Simulation summary

Crystal, System, Functional, Remark, TS bond length of the Mo–C bond that is cleaved [Å], "νi(TS), lower bound [cm^-1]"
bare Pt(111), "reaction Mo(CO)6 → Mo(CO)5* + CO* (dissociative adsorption), 1.07 nm² cell", r2SCAN+rVV10, its electronic state is in doubt, 2.65, 115